a-InGaZnO4 (cooling rate 3 K/ps), O atom (neighbours Ga at 1.86 Å (which has 4 O), Zn at 2.02 Å (4 O), Zn at 2.08 Å (4 O), Zn at 2.17 Å (4 O); 2.56 Å from the defect) at an O vacancy (charge +2; the missing O was bonded to 1 In and 2 Ga; nearest metals Ga at 2.4 Å, Zn at 2.7 Å, Ga at 2.7 Å, In at 2.8 Å and Zn at 2.8 Å), 1 eV broadening, energies calibrated against the measured ZnO peak by r2SCAN with a full core hole (remark: such values missed their lab check; a learned potential made the glass) => O K-edge absorption threshold (taken at a cross-section of 0.25 Mb) 532.05 eV, O K-edge XAS intensity-weighted average energy (IWAE, 528–548 eV) 538.44 eV, E_peak (O K-edge XAS, peak 1 of 3) 534.1 eV, position of the 2nd of 3 oxygen K-edge absorption peaks 543.6 eV, position of the 3rd of 3 oxygen K-edge X-ray absorption peaks 547.2 eV